Calculated properties

compound & space group & method & electronic dielectric constant & wavenumber of the lowest optical phonon at the Γ point [cm⁻¹] & frequency of the highest optical mode at the Γ point (LO–TO splitting included) [cm⁻¹] & measured \\
\hline
Hf$_{3}$Mg$_{2}$O$_{12}$Zr$_{2}$ & No. 2 & DFT (r2SCAN) & 4.22 & 108 & 762 & - \\
InO$_{6}$Sc$_{3}$ & No. 146 & DFT (r2SCAN) & 4.35 & 168 & 701 & - \\
O$_{6}$TeZr$_{2}$ & No. 4 & DFT (r2SCAN) & 4.97 & 92 & 763 & - \\
AlGaNdO$_{6}$Tb & No. 2 & DFT (r2SCAN) & 4.16 & 95 & 721 & - \\
Br$_{8}$Cl$_{16}$Cs$_{7}$LiPt$_{4}$ & No. 35 & HSEsol & 3.13 & 24 & 352 & - \\
Al$_{3}$GaLu$_{2}$O$_{12}$Sc$_{2}$ & No. 2 & hybrid DFT (HSE06) & 3.86 & 120 & 786 & - \\
A-type O$_{3}$Y$_{2}$ & No. 164 & DFT (r2SCAN) & 4.11 & 141 & 650 & O3Y2 (Ia-3): electronic permittivity 3.72 (square of refractive index) \\
O$_{5}$Pb$_{3}$Sn & No. 26 & DFT (r2SCAN) & 5.45 & 26 & 669 & - \\